Simulation summary

| crystal | space group | functional | room-temperature resistivity [μΩ-cm] |
|---|---|---|---|
| HoPt | Cmcm, orthorhombic | DFT (PBEsol) | 13.5 |